{"compound": "TaSrON2", "space_group": "C2/m", "method": "r²SCAN shifted to the HSE06 gap", "index of refraction at 589 nm for light polarized 29° from the c-axis": 2.14, "b-axis refractive index at 589 nm": 2.38, "refractive index at 589 nm in a direction 11° from the a axis": 3.01}
{"compound": "Ba2NiSb2", "space_group": "C2/m", "method": "r²SCAN+rVV10", "450 nm reflectance [%]": 31, "550 nm reflectance [%]": 35, "633 nm reflectance [%]": 38, "650 nm reflectance [%]": 38}
{"compound": "IrNdGe", "space_group": "Pnma", "method": "DFT (r2SCAN)", "⟨V_Bader⟩(Nd) [Å3]": 18.6, "⟨V_Bader⟩(Ir) [Å3]": 24.2, "⟨V_Bader⟩(Ge) [Å3]": 17.4}
{"compound": "ScPoBr", "space_group": "Pmmn", "method": "r²SCAN+rVV10", "Vzz(Sc) [×10²¹ V/m²]": 2.02, "ηQ(Sc)": 0.02, "magnitude of CQ(Sc) [MHz]": 10.8, "highest nuclear quadrupole resonance frequency of scandium [MHz]": 2.30, "Vzz(Po) [×10²¹ V/m²]": 9.51, "ηQ(Po)": 0.75}
{"compound": "aluminium arsenate (AlAsO4)", "space_group": "I-4", "method": "DFT (r2SCAN)", "me* (DOS) [m0]": 0.56, "effective density of states in the conduction band at room temperature [cm⁻³]": 1.1e+19, "energy separation to the next conduction band [eV]": 3.84, "mh* [m0]": 16, "hole density-of-states effective mass [m0]": 28, "effective DOS Nv (T = 300 K) [cm⁻³]": 3.6e+21}
{"compound": "Sn3InMg2", "space_group": "Cmmm", "method": "DFT (r2SCAN)", "450 nm reflectance [%]": 79, "550 nm reflectance [%]": 78, "633 nm reflectance [%]": 83, "650 nm reflectance [%]": 83}
{"compound": "SrCs2As2O7", "space_group": "C2/c", "method": "r²SCAN shifted to the HSE06 gap", "n(589 nm) nearly ⊥ ab": 1.67, "refractive index at 589 nm in a direction 7° from the a axis": 1.70, "b-axis refractive index at 589 nm": 1.71}
{"compound": "BiMn7O12", "space_group": "C2/m", "method": "r²SCAN+U", "average net Bader charge per Bi atom [e]": 1.98, "average net Bader charge per Mn atom [e]": 1.81, "average net Bader charge per O atom [e]": -1.22}
{"compound": "TiEuO3Br", "space_group": "C2/m", "method": "DFT (r2SCAN)", "effective DOS Nv (T = 300 K) [cm⁻³]": 2.4e+20, "separation of the two highest valence bands in the VBM spin channel [eV]": 0.00, "absolute energy difference between the majority- and minority-spin VBMs [eV]": 0.42}
{"compound": "U2AcCs3S9", "space_group": "P-3m1", "method": "r²SCAN+rVV10", "Vzz(Ac) [×10²¹ V/m²]": -6.00, "ηQ(Ac)": 0.00}
{"compound": "MoNb5Sb2", "space_group": "P-4m2", "method": "DFT (r2SCAN)", "ρλ figure of merit along the worst transport axis [×10⁻¹⁶ Ω m²]": 22.8}
{"compound": "MnSrLi2Cl6", "space_group": "R3", "method": "r²SCAN+U", "cell volume per atom [Å³/atom]": 23}
{"compound": "Ni3Mn2As", "space_group": "R-3m", "method": "DFT (r2SCAN)", "cell volume per atom [Å³/atom]": 13}
{"compound": "ScRhP", "space_group": "P21/m", "method": "DFT (r2SCAN)", "⟨V_Bader⟩(Sc) [Å3]": 10.2, "⟨V_Bader⟩(Rh) [Å3]": 17.5, "⟨V_Bader⟩(P) [Å3]": 17.6}
{"compound": "NiV5P6O24", "space_group": "P1", "method": "r²SCAN+U", "me* (DOS) [m0]": 13, "effective density of states in the conduction band at room temperature [cm⁻³]": 1.1e+21, "energy separation to the next conduction band of the same spin [eV]": 0.52, "energy separation to the opposite-spin conduction band minimum [eV]": 0.23, "mh* [m0]": 23, "hole density-of-states effective mass [m0]": 8.7}
{"compound": "TlGeVTe3", "space_group": "P2_1/m", "method": "r²SCAN+rVV10", "Vzz(Tl) [×10²¹ V/m²]": -8.37, "ηQ(Tl)": 0.50, "Vzz(Ge) [×10²¹ V/m²]": -6.58, "ηQ(Ge)": 0.05, "magnitude of CQ(Ge) [MHz]": 31.2, "highest nuclear quadrupole resonance frequency of germanium [MHz]": 5.20}
{"compound": "CoCu2F6", "space_group": "C2/m", "method": "r²SCAN+U", "single-crystal elastic constant C11 [GPa]": 74.4, "single-crystal elastic constant C12 [GPa]": 34.2, "single-crystal elastic constant C13 [GPa]": 42.8, "single-crystal elastic constant C22 [GPa]": 243, "single-crystal elastic constant C23 [GPa]": 45.9, "single-crystal elastic constant C33 [GPa]": 105}
{"compound": "TaHfCa2P4", "space_group": "P2/m", "method": "DFT (r2SCAN)", "Fermi-level DOS projected onto Ca 3d orbitals (per eV per Ca atom)": 0.12, "Fermi-level DOS projected onto Hf 5d orbitals (per eV per Hf atom)": 0.37, "Fermi-level DOS projected onto Ta 5d orbitals (per eV per Ta atom)": 0.91, "Fermi-level DOS projected onto P 3p orbitals (per eV per P atom)": 0.12}
{"compound": "Re2PdBa4O12", "space_group": "C2/m", "method": "DFT (r2SCAN)", "O 2p PDOS per atom integrated over occupied states": 5.0, "DOS-weighted average of E − E_VBM over occupied O 2p states [eV]": -3.24}
{"compound": "CaTlI3", "space_group": "Cmcm", "method": "r²SCAN+rVV10", "distance between the nearest calcium and iodine atoms [Å]": 3.09, "distance between the nearest thallium and iodine atoms [Å]": 3.43}
{"compound": "Mn2NbHf", "space_group": "I4/mmm", "method": "DFT (r2SCAN)", "magnetization M [Bohr magnetons per atom]": 0.0}
{"compound": "Cs2H2Cl3F", "space_group": "Fmm2", "method": "r²SCAN+rVV10", "⟨V_Bader⟩(Cs) [Å3]": 38.2, "⟨V_Bader⟩(H) [Å3]": 2.1, "⟨V_Bader⟩(Cl) [Å3]": 35.6, "⟨V_Bader⟩(F) [Å3]": 21.0}
{"compound": "CrCs3O4", "space_group": "C2", "method": "r²SCAN+U", "enthalpy of formation [eV per atom]": -1.9, "measured": "CrCs3O4 (phase not stated): formation enthalpy = -1543.1 kJ/mol"}
{"compound": "CrLi4SbPo2O12", "space_group": "P1", "method": "hybrid DFT (HSE06)", "computed band gap with SOC [eV]": 0.99}